First-principles data

## (1 0 1)-oriented Nb3Mo2Ru surface (P4/mmm, #123)
r2SCAN meta-GGA results
WF: 3.63 eV

## (3 3 1)-oriented Co2MnSn surface (Fm-3m, #225)
r2SCAN meta-GGA results
WF: 4.28 eV

## LiCuP (P4/nmm), (001) surface
r2SCAN meta-GGA results
WF: 3.89 eV

## (2 2 1)-oriented Ta2CrRe surface (Fm-3m, #225), spin-restricted
r2SCAN meta-GGA results
WF: 4.13 eV

## (0 0 1)-oriented Sc4Se3S2 surface (C2/m, #12)
r2SCAN meta-GGA results
WF: 3.91 eV

## (1 1 2)-oriented TiW3 surface (Immm, #71)
r2SCAN meta-GGA results
WF: 4.80 eV

## (11-22)-oriented La5Sb3 surface (P63/mcm, #193)
r2SCAN meta-GGA results
WF: 2.88 eV

## (0001)-oriented Hf2S surface (P63/mmc, #194)
r2SCAN meta-GGA results
WF: 4.93 eV

## (3 3 1)-oriented Co2ZnSi surface (Fm-3m, #225), spin-restricted
DFT (PBEsol) results
WF: 4.77 eV

## (10-12)-oriented Fe3GaAl2 surface (P63/mmc, #194)
r2SCAN meta-GGA results
WF: 4.25 eV

## (3 1 -2)-oriented Ti3Nb2C4 surface (C2/m, #12)
r2SCAN meta-GGA results
WF: 3.99 eV

## (0 0 1)-oriented ZrRhSi surface (Pnma, #62)
r2SCAN meta-GGA results
WF: 4.29 eV